Simulation summary

With RPBE, we obtain for Mn replacing Al at the coincidence interface of RuAl(110) with O-terminated α-quartz SiO2(0001) (solute coverage 1 atom per 1.26 nm², 10:6 coincidence cell, 0° rotation, SiO2 strained 1.1% and -1%) (remark: the same calculation in r2SCAN missed its lab check; an idealized interface, with no sites tried inside the SiO2; the partner has distorted; the host has moments that may be an artifact; the interface was relaxed in a higher electronic state; the conductor would break within itself first; the fracture surfaces are metastable; the bare oxygen-rich face may have a lower form) a Rice-Wang change in the work of separation per solute atom (negative if embrittling) (solute on the RuAl fracture surface) of -0.37 eV. With DFT (r2SCAN), we obtain for the gallium–vacancy pair (Ga_Ge–V_Ge) in Ge (most stable geometry for each charge state) a lowest principal value of the elastic dipole (positive if it expands the crystal) (charge -2, Fermi level at the valence band top) of -10.4 eV, a middle principal value of the elastic dipole (positive if it expands the crystal) (charge -2, Fermi level at the valence band top) of -7.3 eV and a highest principal value of the elastic dipole (positive if it expands the crystal) (charge -2, Fermi level at the valence band top) of 0.0 eV. With LDA on r2SCAN+rVV10 geometries, we obtain for the short-circuited IrO2(100)/Pca2_1-Hf0.5Zr0.5O2(001)/IrO2(100) heterostructure with each electrode terminated by its O plane (8 cation planes thick, ordered alloy, rutile IrO2 strained to fit the film, abrupt single-domain model, polarization counted from cubic fluorite, with 1/2 O removed and 1/2 F added for each outermost cation at its top interface, polarized toward the top interface) (remark: not checked against measurements; an electrode reconstructed; the film became distorted at an interface; the reference film became distorted at an interface) a shift of the top interface's electron barrier from the stoichiometric interface's of 0.12 eV. With hybrid DFT (HSE06), we obtain for a-La2O3/a-HfO2 interface with a nearby oxygen vacancy (0.5 Å into the amorphous La2O3 from interface 1, total charge 0, reaction: the O vacancy + H2 → 2 H on its cations) (remark: one path at one site in one model; the start was held apart, and is no minimum; the H2 is bound to the site; not checked against measurements) an energy of the initial state relative to the neutral site alone and H2 in the gas of 0.29 eV. With hybrid DFT (HSE06), we obtain for W on Hf's site next to Y on Zr's site in HfZrO4 [Pc] (polar orthorhombic phase, Hf and Zr in alternate (001) planes, charge -1, spin 1, about C1 symmetry) a net spin on all the Hf atoms of 0.02 electrons, a net spin on all the O atoms of 0.41 electrons, a net spin on all the W atoms of 1.51 electrons, a net spin on all the Y atoms of 0.00 electrons and a net spin on all the Zr atoms of 0.05 electrons. With PBE0-D3(BJ) on r2SCAN+rVV10 geometries, we obtain for the reaction Al-O + HCl → Al-Cl + H-O of one molecule with one Al-O bond in vitreous Al2SiO5 (for one 1.92 Å Al–O bond chosen for its low-energy transition state, attacked Al coordinated by 5 O, leaving O by 3 Al, Al–O–Al angles 124° and 127° to that bond) (remark: the same calculation in r2SCAN+rVV10 missed its lab check on reaction energies; a learned potential made the glass; the search is unsure in glasses with a metal) a reaction energy (from the free gas and the empty glass, negative if favourable) of -1.05 eV. With transition-state theory on RPBE//r2SCAN+rVV10, we obtain for the reaction O-AlMe2* + Me2NNH2 → O-AlMe(NHNMe2)* + CH4 (co-reactant's ligand exchange; following O-H* + AlMe3 → O-AlMe2* + CH4; the grafted Al is bonded to one O and one OH of the surface) on α-cristobalite SiO2(101) with 4.9 single silanols per nm² (1.63 nm² cell) (remark: r2SCAN+rVV10 missed its lab check on barriers) a log10 of the rate constant of crossing the barrier in s⁻¹ (from the adsorbed state, 100 °C) of 0.8, a log10 of the rate constant of crossing the barrier in s⁻¹ (from the adsorbed state, 200 °C) of 3.1, a log10 of the rate constant of crossing the barrier in s⁻¹ (from the adsorbed state, 300 °C) of 4.6 and a log10 of the rate constant of crossing the barrier in s⁻¹ (from the adsorbed state, 400 °C) of 5.6. With DFT (r2SCAN), we obtain for off-center H on Si's site in ZrSi2 [Cmcm] (the 4c Si site whose nearest neighbor is Si at 2.60 Å) (remark: another form may be the real one) a relaxation volume (216-site supercell) of -0.7 Å³.